Compound	Case	Functional	Remark	Shortest bond length Cl-Zr (to the surface) [Å]	Longest bond length Cl-Zr (to the surface) [Å]	Height above the adsorbate-free surface's top heavy atom [Å]
bare m-ZrO2(-111) surface	Cl atom (bonded to 2 Zr of the surface) of the adsorbed product of the step MoO2Cl2 → MoO2Cl* + Cl*, coverage = 0.75/nm2	r2SCAN+rVV10	the product may have lower forms	2.59	2.98	0.9